crystal  case  functional  remark  result
CHCHCCCHCHCCH adsorbed on Rh(100)  -  rev-vdW-DF2  -  minimum adsorbate–surface C–Rh distance 1.99 Å; longest C-C bond length in the adsorbate 1.46 Å
wurtzite-type GaN with magnesium substituted on 8.33% and tin on 8.33% of the cation sites  0 GPa, one Ga40Mg4Sn4N48 quasirandom supercell, spatially uniform +P to −P switching through P6_3/mmc  HSE06 on r2SCAN+rVV10 geometries  -  calculated band gap (at the transition state) 2.19 eV
P-substituted InGaZnO4 (R3m, 11.1% of the Zn sublattice, 1.4×10²¹ cm⁻³)  crystalline, separate Ga and Zn layers, periodic dopants (q = 0, site sym. m), undoped r2SCAN cell, w/o SOC  LAK on r2SCAN geometries  not checked against measurements; the host is distorted throughout the cell; another form is close in energy, and other methods may prefer it  E_F − E_C (rigid-band approximation, undoped host at the same electron concentration) 1.309 eV; rigid-band density of states at the Fermi level of the undoped host at the same electron concentration 2.1e+21 per eV per cm³
hydroxylated monoclinic HfO2(-111) with terminal and bridging OH densities of 2.3 and 2.3 nm⁻² respectively  band of the Ta-Cl stretch of Cl bonded to Hf and Ta (mixed with the Ta-Cl stretch of Cl bonded to Ta; one mode per cell) at the reacting site after the step O-H* + TaCl5 → O-TaCl4* + HCl, cell covering 1.3 square nanometres  GGA-PBEsol  such values missed their lab check in r2SCAN+rVV10; the product may have lower forms; less sure, as it couples to atoms that were held  harmonic vibrational wavenumber ν̃ 311 cm^-1
scission of the In-O bond of In(OH)2(H2O)-OZn(OH)(H2O)2 by H3PO4 in aqueous medium, with In(OH)2(H2O)-OZn(OH)(H2O)2 a cluster model of an oxide of In, Ga, Zn or Sn such as IGZO or ITO  1 M etchant, 3 more waters treated explicitly, bond from the metal to the incoming group forms first  PBE0-D3(BJ)/SMD//B3LYP-D4  this method missed its lab check; the metal has fewer neighbors than in many solids, so may react far more easily than its film; the metal may hold too few waters; ωB97M-V's barriers on metals are below measured ones; forms with a further bridge, which can be much lower, were left out  free energy of activation ΔG_act (25 °C, max. rise from reactants or any prior minimum, even off-path) 28.7 kJ mol⁻¹; log10 of the reaction rate per bond in 1/s from the Eyring equation at 25 °C with 1 M etchant 7.8
clean Ru(10-10)  recoil ejection of Ru from the surface, momentum imparted at polar angle 50° from the outward normal, azimuth random among open directions, to the outermost Ru (8 Ru–Ru bonds to the surface), cell area 0.92 nm², T = 0 K  r2SCAN molecular dynamics  this method missed its lab check on differences between elements' cohesive energies; r2SCAN probably overstates the slab's magnetism; it probably has to squeeze past another atom; a weaker kick sends it skimming sideways, and might free it in the end; from the kinematics of one elastic head-on hit from behind, so not a sputtering threshold  lowest helium-ion bombardment energy capable of producing the threshold recoil 114 eV; lowest neon-ion bombardment energy capable of producing the threshold recoil 30.2 eV; lowest argon-ion bombardment energy capable of producing the threshold recoil 20.6 eV; lowest krypton-ion bombardment energy capable of producing the threshold recoil 16.9 eV; lowest xenon-ion bombardment energy capable of producing the threshold recoil 17.0 eV; minimum electron kinetic energy needed to reach the recoil threshold 514 keV
Mg+W co-substituted AlN in the zinc blende structure (cation site fractions: Mg 12.5%, W 4.17%)  cell and ions relaxed to zero stress, single Al40Mg6W2N48 SQS cell  r2SCAN+rVV10  -  ECN of N 3.8; average bond length of N 1.904 Å
cleavage of the Ga–Sb bond by HBr in water for the Ga(OH)2(H2O)-SbH2 cluster model of GaSb  3 additional explicit water molecules, 1 M preassociated etchant, incoming ligand binds to the metal first  r2SCAN-D4/SMD//B3LYP-D4  this method missed its lab check; the change with temperature is unreliable; the metal has fewer neighbors than in many solids, so may react far more easily than its film; the metal may hold too few waters; ωB97M-V's barriers on metals are below measured ones  common logarithm of the transition-state theory (TST) rate per bond per second with 1 molar pre-associated etchant at 80 °C -1.6
interstitially incorporated Sn in amorphous Ta39Al14N47  initial guess: largest voids, structure relaxed, mean across sites  r²SCAN  this method missed its lab check; a learned potential made the glass; single hops understate the barrier to diffusion  smallest single-jump activation barrier 2.02 eV; E_sol(TS) of the lowest-barrier hop, ref. bulk Sn 4.66 eV
clean Co(0001)  C atom (bonded to 3 H and C) of intact adsorbed EtCOOH, coverage 1.19 × 10¹⁴ cm⁻²  r2SCAN on r2SCAN+rVV10 geometries  the hole is probably overscreened in this small cell  Bader charge on core-ionised C, counting the hole's positive charge -1.14 e; adsorbate Bader electron gain in the core-hole state (overstates charge transfer) 0.43
amorphous In-Ga-Zn oxide (In:Ga:Zn = 2:1:2)  O atom (of those within 4 Å) whose 1s level changes most at an O vacancy (charge +2)  HSE06 ΔSCF on r2SCAN geometries  not checked against measurements; a learned potential made the glass; without the cell's charged background, about 0.2 eV higher per unit of positive charge; some sites include a lasting rearrangement of the glass  mean O 1s binding energy of 31 sites minus that of all O atoms in the defect-free film 0.39 eV; shift in O 1s core-electron binding energy (ΔCEBE) from the O average of the film without defects, minimum of 31 sites -0.76 eV; O 1s chemical shift with respect to the average O 1s binding energy in the defect-free film, highest of 31 sites 1.15 eV; average O 1s binding energy of the 3 sites bonded to 2 In and 1 Ga minus the average for O in the defect-free film 0.46 eV; O 1s core-level shift (CLS) averaged over the 5 sites with 2 In, 1 Ga and 1 Zn as bonded neighbours, referenced to the mean O binding energy in the defect-free film 0.57 eV; average O 1s binding energy of the 3 sites bonded to 2 In and 2 Zn minus the average for O in the defect-free film -0.06 eV
the gas-phase protolysis InF3 + PH3 → In(PH2)F2 + HF  -  transition-state theory with Eckart tunneling on ωB97M-V//ωB97X-D3(BJ)  this method missed its lab check on rates  log10 of the per-collision reaction probability at 100 °C in the high-pressure limit -5.6; log10 of the per-collision reaction probability at 200 °C in the high-pressure limit -5.3; log10 of the per-collision reaction probability at 300 °C in the high-pressure limit -5.0; log10 of the per-collision reaction probability at 400 °C in the high-pressure limit -4.8
amorphous In-Ga-Zn oxide (In:Ga:Zn = 3:2:1)  O atom (bonded to 1 In, 1 Ga and 1 Zn; 3.03 Å from the defect) at interstitial H (charge -1; as H on metal; nearest metals Ga at 1.7 Å, Ga at 1.9 Å, Ga at 2.8 Å, Ga at 2.9 Å and In at 3.3 Å)  r²SCAN  such values missed their lab check; a learned potential made the glass; usually not the lowest form at this charge  ¹⁷O quadrupolar coupling constant C_Q 5.39 MHz; electric field gradient asymmetry parameter 0.72
reaction Sc(Me-amd)Cp2* → Sc(cyclo[CCHCHCHCH])(Me-amd)(Cp)* + H* on Al/Sc-terminated Al3Sc(111) precovered with 6.9 H per nm²  2.03 nm² cell, Me-amd: N,N'-dimethylacetamidinate  harmonic transition-state theory on RPBE//rev-vdW-DF2  the surface itself rearranges; the search may have missed a lower arrangement of the layer; may be too fast, as any rise to the separated fragments isn't counted  log10 of the reactive sticking probability at 300 °C, assuming no blocking by the layer -21.8
amorphous-phase Al3O3N  reaction Al-O + HBr → Al-Br + H-O of one molecule with one Al-O bond, cleavage of one typical 1.84 Å bond between the attacked Al (bonded to 4 O, 1 N) and O (bonded to 3 Al, at 95° and 122° to the cleaved bond)  r2SCAN+rVV10  a learned potential made the glass; other bonds change too  zero-point energy correction to the pre-reaction complex energy (relative to the free gas and the empty glass) 0.09 eV
hydroxylated hexagonal La2O3(0001) (10.0 OH/nm²)  surface O atom (bonded to H and 2 La, and to Si of the adsorbate; donating an H bond to O; 0.2 Å above the adsorbate-free surface's top heavy atom) beside the adsorbed product of the step O-H* + Si2Cl6 → O-Si(SiCl3)Cl2* + HCl (SiCl3 = trichlorosilyl), coverage 0.83 × 10¹⁴ cm⁻²  r2SCAN ΔSCF on r2SCAN+rVV10 geometries  its lab check passed, but had no case like this; one of several forms of this termination; the surface is metastable, as it has a lower form; the substrate's O line converged slowly; the product may have lower forms; a little less sure, as it converged slowly  ΔBE(O 1s) vs. the substrate peak 3.25 eV; final-state component of the O 1s CLS (referenced to the substrate line) 1.23 eV